DFT results

| crystal | space group | case | functional | remark | E_surf [J/m^2] |
|---|---|---|---|---|---|
| Co2PtAl3(110) surface | P4/mmm, tetragonal | 7.9 Å film | HSE06 | doubtful: it includes the strain energy of another functional's geometry | 1.38 |
| RuAsTe(001) surface | P21/c, monoclinic | 14.7 Å film | PET-MAD-S 1.6 (machine-learned potential) | - | 1.05 |